Calculated properties

Q: What does r²SCAN+rVV10 give for the reaction Al-O + CH3OH → Al-OCH3 + H-O of one molecule with one Al-O bond in amorphous-phase Al2O3 (at one 2.08 Å bond picked for a low transition state, with the attacked Al bonded to 5 O, and the leaving O to 3 Al at angles of 88° and 125° to the bond) (remark: a learned potential made the glass; other bonds change too)?
A: The zero-point correction to the energy of the molecule beside the bond before it reacts (relative to the free gas and the empty glass) is 0.15 eV.

Task: estimate the r²SCAN+rVV10 result for the reaction Si-Si + HF → Si-F + H-Si of one molecule with one Si-Si bond in amorphous SiOₓ with x = 1.75 (modelled as Si40O70) (at one 2.32 Å bond picked as typical, with the attacked Si bonded to 3 O and 1 Si, and the leaving Si to 2 O and 2 Si at angles of 106°, 106° and 117° to the bond) (remark: the glass is a bond-switching model).
Answer: zero-point correction to the energy of the molecule beside the bond before it reacts (relative to the free gas and the empty glass) 0.08 eV and zero-point correction to the reaction energy (from the free gas and the empty glass) 0.08 eV

Q: What does r²SCAN+rVV10 give for the reaction Si-C + H2O → Si-OH + H-C of one molecule with one Si-C bond in hydrogenated amorphous silicon carbon nitride (SiCN:H) with 39 at.% H (model composition Si36N22C28H54) (at one 1.92 Å bond picked for a low transition state, with the attacked Si bonded to 2 N and 2 C, and the leaving C to 1 H and 3 Si at angles of 93°, 102° and 146° to the bond) (remark: the glass is a bond-switching model)?
A: The zero-point correction to the energy of the molecule beside the bond before it reacts (relative to the free gas and the empty glass) is 0.04 eV, the zero-point correction to the transition-state energy (relative to the free gas and the empty glass) is -0.02 eV and the zero-point correction to the reaction energy (from the free gas and the empty glass) is 0.12 eV.

Q: What does r²SCAN+rVV10 give for the reaction Al-O + NH3 → Al-NH2 + H-O of one molecule with one Al-O bond in amorphous-phase HfAl2O5 (at one 1.8 Å bond picked for a low transition state, with the attacked Al bonded to 4 O, and the leaving O to 3 Al at angles of 120° and 131° to the bond) (remark: a learned potential made the glass; other bonds change too; includes a lasting rearrangement of the glass)?
A: The zero-point correction to the energy of the molecule beside the bond before it reacts (relative to the free gas and the empty glass) is 0.17 eV, the zero-point correction to the transition-state energy (relative to the free gas and the empty glass) is 0.01 eV and the zero-point correction to the reaction energy (from the free gas and the empty glass) is 0.14 eV.

Q: What does r²SCAN+rVV10 give for the reaction P-O + H2O → P-OH + H-O of one molecule with one P-O bond in borophosphosilicate glass with three B and two P to 14 Si (modelled as Si28B6P4O75) (at one 1.58 Å bond picked for a low product, with the attacked P bonded to 4 O, and the leaving O to 1 P and 1 Si at an angle of 122° to the bond) (remark: the glass is a bond-switching model)?
A: The zero-point correction to the energy of the molecule beside the bond before it reacts (relative to the free gas and the empty glass) is 0.08 eV.

Q: What does r²SCAN+rVV10 give for the reaction Si-CH3 + CH3OH → Si-OCH3 + CH4 of one molecule with one Si-CH3 bond in Si27C18O45H54 model of organosilicate glass (SiCOH) with a methyl-to-silicon ratio of 2:3 (at one 1.84 Å bond picked for a low transition state and for a low product, with the attacked Si bonded to 3 O and 1 C, and the leaving C to 3 H and 1 Si at angles of 109°, 112° and 112° to the bond) (remark: the glass is a bond-switching model)?
A: The zero-point correction to the energy of the molecule beside the bond before it reacts (relative to the free gas and the empty glass) is 0.05 eV, the zero-point correction to the transition-state energy (relative to the free gas and the empty glass) is -0.07 eV and the zero-point correction to the reaction energy (from the free gas and the empty glass, with the by-product removed to the gas) is -0.01 eV.

Q: What does r²SCAN+rVV10 give for the reaction Si-CH3 + NH3 → Si-NH2 + CH4 of one molecule with one Si-CH3 bond in Si40C44H60 model of a-SiC:H at 42 at% H (at one 1.86 Å bond picked for a low product, with the attacked Si bonded to 4 C, and the leaving C to 3 H and 1 Si at angles of 107°, 113° and 114° to the bond) (remark: the glass is a bond-switching model)?
A: The zero-point correction to the energy of the molecule beside the bond before it reacts (relative to the free gas and the empty glass) is 0.12 eV, the zero-point correction to the transition-state energy (relative to the free gas and the empty glass) is 0.04 eV and the zero-point correction to the reaction energy (from the free gas and the empty glass, with the by-product removed to the gas) is -0.01 eV.

Task: estimate the r²SCAN+rVV10 result for the reaction Si-O + HCl → Si-Cl + H-O of one molecule with one Si-O bond in organosilicate glass (SiCOH) with one methyl group to each Si (modelled as Si22C22O33H66) (at one 1.64 Å bond picked for a low transition state, with the attacked Si bonded to O at 1.61, O at 1.64, O at 1.64 and C at 1.84 Å, and the leaving O to 2 Si at an angle of 127° to the bond) (remark: the glass is a bond-switching model).
Answer: zero-point correction to the energy of the molecule beside the bond before it reacts (relative to the free gas and the empty glass) 0.05 eV and zero-point correction to the reaction energy (from the free gas and the empty glass) 0.12 eV

Q: What does r²SCAN+rVV10 give for the reaction Al-O + H2O → Al-OH + H-O of one molecule with one Al-O bond in amorphous Al2SiO5 (at one 1.8 Å bond picked as typical, with the attacked Al bonded to 4 O, and the leaving O to 3 Al at angles of 123° and 127° to the bond) (remark: a learned potential made the glass; other bonds change too)?
A: The zero-point correction to the energy of the molecule beside the bond before it reacts (relative to the free gas and the empty glass) is 0.14 eV.

Task: estimate the r²SCAN+rVV10 result for the reaction Si-O + H2 → Si-H + H-O of one molecule with one Si-O bond in 7 at.% F-doped silica glass (SiOF) modeled as Si36F8O68 (at one 1.62 Å bond picked as typical, with the attacked Si bonded to 4 O, and the leaving O to 2 Si at an angle of 128° to the bond) (remark: the glass is a bond-switching model).
Answer: zero-point correction to the energy of the molecule beside the bond before it reacts (relative to the free gas and the empty glass) 0.02 eV and zero-point correction to the reaction energy (from the free gas and the empty glass) 0.25 eV

Q: What does r²SCAN+rVV10 give for the reaction Si-C + H2 → Si-H + H-C of one molecule with one Si-C bond in CH2-bridged OSG (SiCOH) with CH2 at 25% of the bridging sites (modeled as Si32C16O48H32) (at one 1.86 Å bond picked for a low transition state, with the attacked Si bonded to 1 O and 3 C, and the leaving C to 2 H and 2 Si at angles of 99°, 107° and 132° to the bond) (remark: the glass is a bond-switching model)?
A: The zero-point correction to the energy of the molecule beside the bond before it reacts (relative to the free gas and the empty glass) is 0.10 eV and the zero-point correction to the reaction energy (from the free gas and the empty glass) is 0.27 eV.

Task: estimate the r²SCAN+rVV10 result for the reaction Ti-O + H2 → Ti-H + H-O of one molecule with one Ti-O bond in amorphous-phase TiO2 (at one 1.83 Å bond picked for a low transition state, with the attacked Ti bonded to 6 O, and the leaving O to 2 Ti at an angle of 146° to the bond) (remark: a learned potential made the glass).
Answer: zero-point correction to the energy of the molecule beside the bond before it reacts (relative to the free gas and the empty glass) 0.15 eV

Q: What does r²SCAN+rVV10 give for the reaction Si-CH3 + H2O → Si-OH + CH4 of one molecule with one Si-CH3 bond in organosilicate glass (SiCOH) with one methyl group to three Si (modelled as Si30C10O55H30) (at one 1.83 Å bond picked for a low product, with the attacked Si bonded to 3 O and 1 C, and the leaving C to 3 H and 1 Si at angles of 109°, 112° and 113° to the bond) (remark: the glass is a bond-switching model)?
A: The zero-point correction to the energy of the molecule beside the bond before it reacts (relative to the free gas and the empty glass) is 0.11 eV, the zero-point correction to the transition-state energy (relative to the free gas and the empty glass) is -0.04 eV and the zero-point correction to the reaction energy (from the free gas and the empty glass, with the by-product removed to the gas) is 0.02 eV.

Task: estimate the r²SCAN+rVV10 result for the reaction Si-O + H2 → Si-H + H-O of one molecule with one Si-O bond in phosphosilicate glass with one P to eight Si (modelled as Si32P4O74) (at one 1.62 Å bond picked as typical, with the attacked Si bonded to 4 O, and the leaving O to 2 Si at an angle of 137° to the bond) (remark: the glass is a bond-switching model).
Answer: zero-point correction to the energy of the molecule beside the bond before it reacts (relative to the free gas and the empty glass) 0.09 eV, zero-point correction to the transition-state energy (relative to the free gas and the empty glass) 0.12 eV and zero-point correction to the reaction energy (from the free gas and the empty glass) 0.26 eV

Q: What does r²SCAN+rVV10 give for the reaction Si-O + H2 → Si-H + H-O of one molecule with one Si-O bond in amorphous HfSiO4 (at one 1.6 Å bond picked for a low product, with the attacked Si bonded to 4 O, and the leaving O to 2 Si at an angle of 130° to the bond) (remark: a learned potential made the glass)?
A: The zero-point correction to the energy of the molecule beside the bond before it reacts (relative to the free gas and the empty glass) is 0.13 eV.

Task: estimate the r²SCAN+rVV10 result for the reaction Si-O + HF → Si-F + H-O of one molecule with one Si-O bond in a-SiO2 after densification (at one 1.65 Å bond picked for a low transition state, with the attacked Si bonded to 4 O, and the leaving O to 2 Si at an angle of 124° to the bond) (remark: the glass is a bond-switching model).
Answer: zero-point correction to the energy of the molecule beside the bond before it reacts (relative to the free gas and the empty glass) 0.07 eV, zero-point correction to the transition-state energy (relative to the free gas and the empty glass) 0.00 eV and zero-point correction to the reaction energy (from the free gas and the empty glass) 0.11 eV

Q: What does r²SCAN+rVV10 give for the reaction Si-N + NH3 → Si-NH2 + H-N of one molecule with one Si-N bond in hydrogenated amorphous silicon carbon nitride (SiCN:H) with 21 at.% H (model composition Si46N32C26H28) (at one 1.81 Å bond picked as typical, with the attacked Si bonded to 3 N and 1 C, and the leaving N to 3 Si at angles of 113° and 121° to the bond) (remark: the glass is a bond-switching model; this glass's gap and easiest reactions may be those of defects)?
A: The zero-point correction to the energy of the molecule beside the bond before it reacts (relative to the free gas and the empty glass) is 0.12 eV.

Task: estimate the r²SCAN+rVV10 result for the reaction Si-C + NH3 → Si-NH2 + H-C of one molecule with one Si-C bond in hydrogen-free silicon oxycarbide glass with 9 atomic percent carbon (simulated as Si42C10O64) (at one 1.96 Å bond picked for a low product, with the attacked Si bonded to 3 O and 1 C, and the leaving C to 4 Si at angles of 105°, 106° and 127° to the bond) (remark: the glass is a bond-switching model; other bonds change too).
Answer: zero-point correction to the energy of the molecule beside the bond before it reacts (relative to the free gas and the empty glass) 0.17 eV

Q: What does r²SCAN+rVV10 give for the reaction Si-N + HF → Si-F + H-N of one molecule with one Si-N bond in hydrogenated amorphous silicon nitride (SiN:H) with 20% H (modelled as Si44N62H26) (at one 1.76 Å bond picked as typical, with the attacked Si bonded to 4 N, and the leaving N to 3 Si at angles of 120° and 122° to the bond) (remark: the glass is a bond-switching model)?
A: The zero-point correction to the energy of the molecule beside the bond before it reacts (relative to the free gas and the empty glass) is 0.06 eV.